Simulation summary

| Formula | Symmetry | Case | Theory | Formation energy [eV per atom] | experimental value |
|---|---|---|---|---|---|
| NbIn$_{5}$ | Cmcm | no spin | r²SCAN | -0.04 | - |
| CuZn2O3 | Cc | - | r²SCAN | -1.22 | - |
| AlTi$_{2}$N$_{3}$ | P3m1 | - | r²SCAN | -1.81 | - |
| Ti$_{2}$Ni$_{3}$Bi$_{3}$ | P3$_{1}$12 | - | r²SCAN+rVV10 | -0.25 | - |
| CsGa$_{3}$Te$_{8}$Cl$_{12}$ | P1 | - | r²SCAN+rVV10 | -0.99 | - |
| YGaO$_{2}$ | R$\bar{3}$m | - | r²SCAN+rVV10 | -2.80 | - |
| ZrWMoO$_{7}$ | P$\bar{1}$ | - | r²SCAN+rVV10 | -2.69 | - |
| In2S3 | P61 | - | r²SCAN+rVV10 | -0.73 | In2S3 (SOL-A): formation enthalpy -85 kcal/mol, or -0.737 eV/atom (298 K) |